{"formula": "monoclinic HfO2", "sg": "P21/c", "case": "S on O's site next to W on Hf's site, charge +1, spin 1/2, on the O site with 4 Hf at a mean 2.20 Å, about C1 symmetry, nucleus: Hf with 7 O at 2.03 to 2.25 Å, 3.27 Å from the atom with the most spin, mean of 2 alike", "xc": "PBEsol on HSE06 geometries", "remark": "hardly checked against measurements for such a metal; the isotropic part lacks core polarization", "A_iso(¹⁷⁷Hf) [MHz]": 9.92, "dipolar ¹⁷⁷Hf hyperfine coupling constant T (A∥ = a_iso + 2T) [MHz]": 0.84}